Computed values

We ran HSE06 hybrid DFT on erbium-doped ZrO<sub>2</sub> in the polar Pca2_1 phase, Er on 18.8% of cation sites with compensating V_O on 4.69% of O sites (no applied stress, one SQS realization with cell contents Zr<sub>26</sub>Er<sub>6</sub>O<sub>61</sub>) (remark: not checked against measurements; the polar phase is strongly distorted; a more distorted form of the stress-free polar phase is lower) and found that its mean optical permittivity is 4.47.